Within LAK ΔSCF on r2SCAN geometries, a random atom in amorphous InGaZnO4 of low density (5.53 g/cm³) (defect-free) (remark: not checked against measurements; a learned potential made the glass) is found to have a ΔE_B(O 1s) relative to the O average in the defect-free film (mean of the 10 sites coordinated to 1 In, 1 Ga and 1 Zn) of -0.14 eV, a ΔE_B(O 1s) relative to the O average in the defect-free film (mean of the 4 sites coordinated to 1 In, 1 Ga and 2 Zn) of 0.27 eV, a mean Zn 2p binding energy of 16 sites minus that of all Zn atoms in the defect-free film of 0.00 eV, a minimum ΔE_B(Zn 2p) over 16 sites, referenced to the mean for Zn in the defect-free film of -0.39 eV, a highest of 16 site-resolved zinc 2p binding-energy shifts, with the zinc mean in the defect-free film taken as zero of 0.35 eV and a 1σ spread of the Zn 2p core-level binding-energy shift over 16 sites of 0.22 eV.